DFT results

An H atom (neighbours Zn at 1.62 Å (which has 3 O), Zn at 1.66 Å (3 O); nearest O at 2.44 and 2.91 Å) at an O vacancy holding one H (charge -1; as H on metal; the missing O was bonded to 5 Zn; nearest metals Zn at 2.0 Å, Zn at 2.0 Å, Zn at 2.2 Å, Zn at 2.4 Å and Zn at 2.5 Å) in amorphous Ga-Zn mixed oxide with a molar Ga-to-Zn ratio of 1:5 was studied in DFT-r2SCAN (remark: such values missed their lab check, which had only other elements; a learned potential made the glass; it may ionize in a larger cell; metals trap two of the electrons, and in HSE06 such forms are almost never as stable as charge +1), where its C_Q(²H) equals 0.077 MHz and its quadrupolar asymmetry parameter η$_{Q}$ equals 0.36.
Within HSE06 on r²SCAN geometries, an H atom (neighbours Zn at 1.60 Å (which has 3 O), Zn at 1.92 Å (3 O); nearest O at 2.51 and 2.68 Å) at an O vacancy with one H 2.2 Å away (charge -1; as H on metal; the missing O was bonded to 1 Ga and 3 Zn; the metals nearest to the vacant site are Ga at 1.5 Å, Zn at 1.7 Å, Zn at 1.8 Å, Zn at 2.0 Å and Ga at 3.3 Å) in amorphous Ga-Zn oxide (Ga:Zn = 1:1) (remark: such values missed their lab check, which had only other elements; a learned potential made the glass; metals trap two of the electrons) is found to have a C_Q(²H) of 0.050 MHz and a quadrupolar asymmetry parameter η$_{Q}$ of 0.53.